DFT results

[GGA-PBE] HfSrO3 [P4/mbm]: energy of formation = -3.31 eV per atom [measured: HfSrO3 (Pnma): formation enthalpy -426.26 kcal/mol (298 K)]
[PET-OMat-S+D3(BJ) (machine-learned potential)] ScHS2 [Cmc21]: energy of formation = -1.34 eV per atom
[vdW-DF2] ScCaSrGeO6 [F-43m] (remark: doubtful: it includes the strain energy of another functional's geometry): energy of formation = -2.75 eV per atom
[GGA-PBE] ordered Mg0.75Hg0.25S [P3m1] (remark: doubtful: it includes the strain energy of another functional's geometry): energy of formation = -1.12 eV per atom
[GGA-PBEsol] ordered Cd0.5Zn0.5S0.75Se0.25 [R3m]: energy of formation = -0.65 eV per atom
[GGA-PBEsol] ScInN2 [Pm]: energy of formation = -0.95 eV per atom
[MACE-MPA-0 (machine-learned potential)] IrPd [P-3m1]: energy of formation = 0.05 eV per atom
[GGA-PBEsol] Ti3Mo2N5 [I4/mmm]: energy of formation = -1.30 eV per atom
[GGA-PBE] ordered Cd0.5Zn0.5SnO3 [R3]: energy of formation = -1.46 eV per atom
[PET-OMAD-S (machine-learned potential)] Cu3PS4 [Pmc21]: energy of formation = -0.22 eV per atom
[GGA-PBE] Al2YLaO6 [I-42m] (remark: doubtful: it includes the strain energy of another functional's geometry): energy of formation = -3.29 eV per atom
[DFT-LDA] Sn3ZnO4 [P4mm] (remark: doubtful: it includes the strain energy of another functional's geometry): energy of formation = -1.42 eV per atom
[GGA-PBE] GaScO3 [Pm-3m]: energy of formation = -1.50 eV per atom
[r2SCAN+rVV10] ordered PtS0.2SeTe0.8 [P3m1] (remark: doubtful: it includes the strain energy of another functional's geometry): energy of formation = -0.40 eV per atom
[GGA-PBE] VTiC2 [Fd-3m]: energy of formation = -0.68 eV per atom
[r2SCAN+rVV10] RePt3S6Se2 [P2/m] (remark: doubtful: it includes the strain energy of another functional's geometry): energy of formation = -0.40 eV per atom
[GGA-PBEsol] Ni2AuFe [Pmma]: energy of formation = 0.05 eV per atom
[SevenNet-l3i5 (machine-learned potential)] Al3NPAs [P3m1]: energy of formation = -0.55 eV per atom
[r²SCAN] AlTa6Si [Pm-3] (remark: doubtful: it includes the strain energy of another functional's geometry): energy of formation = -0.21 eV per atom
[GGA-PBEsol] ZnAl2CGe [P3m1] (remark: doubtful: it includes the strain energy of another functional's geometry): energy of formation = 0.32 eV per atom
[r2SCAN+rVV10] ordered In0.5Ga0.5Se [R3m] (remark: doubtful: it includes the strain energy of another functional's geometry): energy of formation = -0.63 eV per atom
[optB88-vdW] SnSi3O8 [C2]: energy of formation = -2.60 eV per atom
[vdW-DF-cx] In3GaS6 [R3]: energy of formation = -0.68 eV per atom
[GGA-PBEsol] ScInO3 [R3m]: energy of formation = -2.58 eV per atom